Task: estimate the ωB97M-V//ωB97X-D3(BJ) result for gaseous Ta(OEt)4 (name: tetraethoxotantalum).
Answer: Ta 5d contribution to the orbital from which the electron is removed in vertical ionisation 60 %, Ta 6s contribution to the orbital from which the electron is removed in vertical ionisation 22 %, O 2p contribution to the orbital from which the electron is removed in vertical ionisation 13 % and r.m.s. radius of the orbital that loses an electron on vertical ionisation 1.6 Å

Task: estimate the ωB97M-V//ωB97X-D3(BJ) result for gaseous TaF2 (name: tantalum difluoride) (remark: a ground state's spin is unsure).
Answer: Ta 5d contribution to the orbital from which the electron is removed in vertical ionisation 97 % and r.m.s. radius of the orbital that loses an electron on vertical ionisation 1.3 Å

Q: What does ωB97M-V//ωB97X-D3(BJ) give for gaseous TaHCl (name: chlorohydridotantalum) (remark: a ground state's spin is unsure)?
A: The Ta 5d contribution to the orbital from which the electron is removed in vertical ionisation is 88 %, the weight of the vertical-ionisation hole orbital outside the span of the occupied free-atom shells is 5 % and the r.m.s. radius of the orbital that loses an electron on vertical ionisation is 1.4 Å.

Q: What does ωB97M-V//ωB97X-D3(BJ) give for gaseous Ta(NtBu)H2 (name: (tert-butylimido)dihydridotantalum)?
A: The Ta 5d contribution to the orbital from which the electron is removed in vertical ionisation is 73 %, the Ta 6s contribution to the orbital from which the electron is removed in vertical ionisation is 21 %, the weight of the vertical-ionisation hole orbital outside the span of the occupied free-atom shells is 5 % and the r.m.s. radius of the orbital that loses an electron on vertical ionisation is 1.4 Å.

Q: What does ωB97M-V//ωB97X-D3(BJ) give for gaseous TaClBr3 (name: tribromochlorotantalum)?
A: The Ta 5d contribution to the orbital from which the electron is removed in vertical ionisation is 65 %, the Br 4p contribution to the orbital from which the electron is removed in vertical ionisation is 22 %, the Cl 3p contribution to the orbital from which the electron is removed in vertical ionisation is 6 %, the weight of the vertical-ionisation hole orbital outside the span of the occupied free-atom shells is 5 % and the r.m.s. radius of the orbital that loses an electron on vertical ionisation is 1.8 Å.

Q: What does ωB97M-V//ωB97X-D3(BJ) give for gaseous TaMe3 (name: trimethyltantalum) (remark: a ground state's spin is unsure; spin-contaminated)?
A: The Ta 5d contribution to the orbital from which the electron is removed in vertical ionisation is 73 %, the Ta 6s contribution to the orbital from which the electron is removed in vertical ionisation is 22 % and the r.m.s. radius of the orbital that loses an electron on vertical ionisation is 1.6 Å.

Q: What does ωB97M-V//ωB97X-D3(BJ) give for gaseous TaF2(OH) (name: difluoro(hydroxo)tantalum)?
A: The Ta 5d contribution to the orbital from which the electron is removed in vertical ionisation is 57 %, the Ta 6s contribution to the orbital from which the electron is removed in vertical ionisation is 41 % and the r.m.s. radius of the orbital that loses an electron on vertical ionisation is 1.6 Å.

Task: estimate the ωB97M-V//ωB97X-D3(BJ) result for gaseous TaH4 (name: tantalum tetrahydride).
Answer: Ta 5d contribution to the orbital from which the electron is removed in vertical ionisation 97 % and r.m.s. radius of the orbital that loses an electron on vertical ionisation 1.3 Å

Task: estimate the ωB97M-V//ωB97X-D3(BJ) result for gaseous TaCl3(NEtMe) (name: trichloro(ethylmethylamido)tantalum).
Answer: Ta 5d contribution to the orbital from which the electron is removed in vertical ionisation 71 %, Cl 3p contribution to the orbital from which the electron is removed in vertical ionisation 17 %, Ta 6s contribution to the orbital from which the electron is removed in vertical ionisation 4 %, weight of the vertical-ionisation hole orbital outside the span of the occupied free-atom shells 5 % and r.m.s. radius of the orbital that loses an electron on vertical ionisation 1.6 Å

Task: estimate the ωB97M-V//ωB97X-D3(BJ) result for gaseous TaF3(NH2) (name: amidotrifluorotantalum).
Answer: Ta 5d contribution to the orbital from which the electron is removed in vertical ionisation 67 %, Ta 6s contribution to the orbital from which the electron is removed in vertical ionisation 14 %, F 2p contribution to the orbital from which the electron is removed in vertical ionisation 10 %, weight of the vertical-ionisation hole orbital outside the span of the occupied free-atom shells 5 % and r.m.s. radius of the orbital that loses an electron on vertical ionisation 1.4 Å

Task: estimate the ωB97M-V//ωB97X-D3(BJ) result for gaseous TaOCl2 (name: dichlorooxotantalum).
Answer: Ta 5d contribution to the orbital from which the electron is removed in vertical ionisation 66 %, Ta 6s contribution to the orbital from which the electron is removed in vertical ionisation 28 % and r.m.s. radius of the orbital that loses an electron on vertical ionisation 1.4 Å

Task: estimate the ωB97M-V//ωB97X-D3(BJ) result for gaseous Ta(NMe2)3 (name: tris(dimethylamido)tantalum).
Answer: Ta 5d contribution to the orbital from which the electron is removed in vertical ionisation 64 %, Ta 6s contribution to the orbital from which the electron is removed in vertical ionisation 32 % and r.m.s. radius of the orbital that loses an electron on vertical ionisation 1.7 Å

Task: estimate the ωB97M-V//ωB97X-D3(BJ) result for gaseous Ta(O)H2 (name: dihydridooxotantalum).
Answer: Ta 5d contribution to the orbital from which the electron is removed in vertical ionisation 72 %, Ta 6s contribution to the orbital from which the electron is removed in vertical ionisation 21 %, weight of the vertical-ionisation hole orbital outside the span of the occupied free-atom shells 6 % and r.m.s. radius of the orbital that loses an electron on vertical ionisation 1.4 Å